Calculated properties

Compound & Space group & System & Method & Remark & Result & measured \\
\hline
4 nm thick TiN with Sc-decorated Σ5(210) grain boundaries & - & - & PBE with saddles & - & log10 lifetime (h) 3.08; dissolution energy of Cu 0.803 eV; Cu migration barrier 0.928 eV; grain boundary energy 1.66 J/m² & - \\
schafarzikite-type ZnSb$_2$O$_4$ & - & - & HSE06 & - & calculated min. direct gap 3.68 eV & - \\
HfO2: polar orthorhombic HfO2 with 1 C and 1 Zr added, and 1 Hf and 2 O removed, in charge state +2, structure ec8e1d & - & - & PBEsol & - & relative energy (starting structure = 0) 0.52 eV & - \\
MgTeO3 & R-3 & (0001) surface & r2SCAN+rVV10 & - & semilocal IP 5.28 eV; electron affinity (semilocal DFT) 1.64 eV & - \\
Ca$_2$YMg$_4$Ge$_4$(110) surface & No. 71 & - & r2SCAN & - & E$_{surf}$ 0.89 J/m² & - \\
beta-CuI & No. 186 & - & r2SCAN+rVV10 & - & density 5.91 g/cm3; ΔE vs. competing phases 28 meV/atom; cohesive energy per atom 2.96 eV/atom & CuI (F-43m): cohesive energy 2.66 eV per atom (heats of formation); CuI (marshite, F-43m): density 5.6 g/cm³ (given as specific gravity) \\
KSb$_4$O$_6$I(11$\bar{2}$1) surface & No. 191 & - & r2SCAN+rVV10 & - & E$_{surf}$ 0.18 J/m² & - \\
Ac$_2$AgAu(110) surface & No. 225 & - & PBE & - & WF 2.89 eV & - \\
SrYAsS(10$\bar{1}$1) surface & No. 160 & - & r2SCAN & may be polar & E$_{surf}$ 1.02 J/m² & - \\
wurtsalt ZnZrN$_2$ & - & - & HSE06+D3 & - & ΔH$_f$ -1.10 eV/atom & - \\
aluminum on a film of 2 MgS atomic layers on (110)-oriented InP & - & - & r2SCAN & - & Φ$_{Bn}$ 0.535 eV & - \\
KLaPt$_4$ & No. 186 & - & r2SCAN+rVV10 & - & ΔH$_f$ -0.72 eV/atom & - \\
KAs$_4$O$_6$I & No. 191 & - & G0W0 from r2SCAN, before the exciton & - & calculated G0W0 band gap without excitonic effects 4.59 eV & - \\
TlCl$_3$(0001) surface & No. 190 & - & r2SCAN+rVV10 & - & E$_{surf}$ 0.32 J/m² & - \\
TlAsSe₂ & P2₁ & - & r2SCAN & - & density 5.96 g/cm3; ΔE vs. competing phases 11 meV/atom; cohesive energy per atom 2.79 eV/atom & - \\
Rb$_2$O & No. 164 & - & rev-vdW-DF2 & - & magnetic moment per atom 0.00 Bohr magnetons per atom & - \\